| Crystal | System | Method | Remark | Molecular adsorption energy (negative if bound) [eV] |
|---|---|---|---|---|
| a-SiO2 with a surface OH coverage of 4.1 per nm² | TiCl4 adsorbed on a full inhibitor layer of acetic acid (bound by AcOH + OH* → C2H3O2* + H2O; 3.4 per nm²), less one molecule per cell,, cell footprint 1.45 nm² | optB88-vdW//r2SCAN+rVV10 | not checked against measurements; one patch of a glass that a learned potential made; the slab has a lower form | -0.84 |